DFT (r2SCAN) gives NaCuTe [P4/nmm, No. 129] a mean Bader basin volume V_Bader of Na of 9.8 Å³, a mean Bader basin volume V_Bader of Cu of 15.5 Å³ and a mean Bader basin volume V_Bader of Te of 42.3 Å³. r²SCAN+rVV10 predicts that C10H8Cl2I2N2Pt [C2/c, No. 15] has a mean Bader basin volume V_Bader of N of 11.8 Å³, a mean Bader basin volume V_Bader of H of 5.8 Å³, a mean Bader basin volume V_Bader of Pt of 22.3 Å³, a mean Bader basin volume V_Bader of C of 10.5 Å³, a mean Bader basin volume V_Bader of I of 41.8 Å³ and a mean Bader basin volume V_Bader of Cl of 30.1 Å³. r²SCAN+U predicts that Ca2MgFeO6 [C2/m, No. 12] has a mean Bader basin volume V_Bader of Ca of 11.6 Å³, a mean Bader basin volume V_Bader of Mg of 4.2 Å³, a mean Bader basin volume V_Bader of Fe of 5.9 Å³ and a mean Bader basin volume V_Bader of O of 12.6 Å³. DFT (r2SCAN) gives Tl2ZrSi3O9 [P6_3/m, No. 176] a mean Bader basin volume V_Bader of Tl of 28.7 Å³, a mean Bader basin volume V_Bader of Zr of 10.0 Å³, a mean Bader basin volume V_Bader of Si of 2.8 Å³ and a mean Bader basin volume V_Bader of O of 15.9 Å³. DFT (r2SCAN) gives Sc3Cu [Immm, No. 71] a mean Bader basin volume V_Bader of Sc of 15.9 Å³ and a mean Bader basin volume V_Bader of Cu of 29.9 Å³. r²SCAN+rVV10 predicts that C10H19N2O5P [P-1] has a mean Bader basin volume V_Bader of C of 8.6 Å³, a mean Bader basin volume V_Bader of H of 5.3 Å³, a mean Bader basin volume V_Bader of P of 2.9 Å³, a mean Bader basin volume V_Bader of O of 16.7 Å³ and a mean Bader basin volume V_Bader of N of 14.5 Å³. DFT (r2SCAN) predicts that Ti5CoZn4 [P4/mmm, No. 123] has a mean Bader basin volume V_Bader of Ti of 11.7 Å³, a mean Bader basin volume V_Bader of Co of 16.8 Å³ and a mean Bader basin volume V_Bader of Zn of 18.8 Å³. DFT (r2SCAN) predicts that Ca2RhCu [Amm2, No. 38] has a mean Bader basin volume V_Bader of Ca of 15.3 Å³, a mean Bader basin volume V_Bader of Rh of 34.0 Å³ and a mean Bader basin volume V_Bader of Cu of 26.4 Å³.